Calculated properties

LAK on r²SCAN geometries gives an O atom (bonded to 2 Ga and 2 Zn; 3.98 Å from the defect) at an O vacancy (charge 0; the missing O was bonded to 2 In, 1 Ga and 1 Zn; nearest metals In at 1.9 Å, Zn at 2.0 Å, Ga at 2.0 Å, In at 2.1 Å and Zn at 3.3 Å) in glassy InGaZnO4 (remark: such values missed their lab check; a learned potential made the glass; the sign means little, as η is near 1) a NQCC C_Q for ¹⁷O of -2.66 MHz.